Formula & System & Functional & Remark & Result \\
\hline
unmodified NiAl (110) surface & ordered monolayer of the phosphonic acid C18H39O3P (R-PO(OH)2 → RPO3* + H2, R = octadecyl) & rev-vdW-DF2 & not checked against measurements; a small difference, which magnifies errors; at one density or more, the molecules pull a cation off the surface, and may etch it & reaction energy per additional molecule as coverage goes from 3.46 to 4.33 nm⁻² (negative if favourable) -1.1 eV \\
bare hexagonal La$_2$O$_3$(0001) & ordered monolayer of the alcohol C4H10O (R-OH → RO* + H*, R = butyl, H* on a surface anion) & r²SCAN+rVV10 on rev-vdW-DF2 geometries & not checked against measurements; a small difference, which magnifies errors; at one density or more, includes a rearrangement of the surface & reaction energy per additional molecule as coverage goes from 2.99 to 3.74 nm⁻² (negative if favourable) -1.8 eV; reaction energy per additional molecule as coverage goes from 3.74 to 4.99 nm⁻² (negative if favourable) -1.6 eV \\